Simulation summary

compound & space group & case & theory & remark & substitution energy [eV] \\
\hline
disilicon dinitride oxide (Si$_{2}$N$_{2}$O) & Cmc2$_{1}$ & Ga replacing Si, 1-in-12 replacement & SevenNet-0 (machine-learned potential) & - & 3.28 \\
Si2CGe & R3m & Ga substituting for Si (3-fold site), 1 in 14 & PET-MAD-S 1.6 (machine-learned potential) & - & -0.97 \\
Bi$_{2}$Sb$_{2}$S$_{3}$Te$_{3}$ & Cm & Ge replacing Bi (next to 6 S), 1-in-6 replacement & r2SCAN+D3(BJ) & doubtful: it includes the strain energy of another functional's geometry & 1.09 \\
AuAgIn & F-43m & Pb substituting for In, 1 in 8 & PET-OMat-S (machine-learned potential) & - & 0.34 \\
w-BN & P63mc & C substituting for N, under -0.75% of biaxial strain in the (0001) plane, 1 in 18 & DFT-PBEsol & - & 4.68 \\
Sn$_{4}$Pb$_{2}$Se$_{3}$Te$_{3}$ & P2/m & Au replacing Sn (site 2 of 2), 1-in-8 replacement & DFT-r2SCAN & doubtful: the cells may differ in a second way, such as a distortion that only some of them made, so their differences needn't come from the stated change & 1.01 \\
CoMnTi$_{2}$ & Fm$\bar{3}$m & vanadium replacing Ti, 1-in-16 replacement & DFT-PBEsol & - & 0.53 \\
Sn$_{2}$Ag$_{3}$Li$_{3}$ & Pmm2 & Sb replacing Sn (site 1 of 2), 1-in-8 replacement & DFT-PBE & - & -0.18 \\
Sn6C5Ge & P3m1 & N substituting for C (site 5 of 5), 1 in 15 & DFT-r2SCAN & doubtful: it includes the strain energy of another functional's geometry & -0.14 \\
Si5C2Ge3 & C2 & Bi substituting for Ge (site 1 of 2), 1 in 9 & RPBE & doubtful: it includes the strain energy of another functional's geometry & 1.99 \\
Ga6N5P & P3m1 & Ge substituting for N (site 2 of 5), 1 in 15 & revTPSS & doubtful: it includes the strain energy of another functional's geometry & 3.33 \\
In4Sb3As & P3m1 & Sn substituting for In (site 4 of 4), 1 in 16 & DFT-PBEsol & - & 0.57 \\
Mg$_{2}$GeSiO$_{6}$ & R3 & Ga replacing Mg (site 2 of 2), 1-in-8 replacement & DFT-PBE & doubtful: it includes the strain energy of another functional's geometry & 4.61 \\
Mo$_{2}$Hf$_{2}$CN & Cmmm & B replacing N, 1-in-4 replacement & DFT-PBEsol & - & 2.57 \\
Nb2CSn MAX phase & P63/mmc & P substituting for C, 1 in 8 & BLYP & doubtful: it includes the strain energy of another functional's geometry & 0.79 \\
Ni$_{2}$PtIrSi$_{4}$ & Pm & Al replacing Ni (site 2 of 2), 1-in-8 replacement & DFT-r2SCAN & - & 1.61 \\